Computed values

OsAl in Pm-3m, Ca migration by the vacancy mechanism, on Os's site, paired with a vacancy of Os by optB86b-vdW on r2SCAN geometries (remark: not checked against measurements; an upper bound; activation energies built on it missed their lab check) => migration energy for three-dimensional diffusion 2.76 eV, energy of the highest solute–vacancy exchange transition state above the lowest-energy solute–vacancy pair 0.72 eV